DFT results

When F-43m LiZnN(110) on R-3c AlF3(10-14) is calculated with r2SCAN+rVV10 with HSE06 band edges, the VBM of the film relative to the substrate is 5.30 eV and the CBM of the film relative to the substrate is -3.55 eV.
We ran r2SCAN with HSE06 band edges on amorphous Al2O3 with an In3Al overlayer (remark: a learned potential made the glass; doubtful) and found that its φBp is 4.595 eV.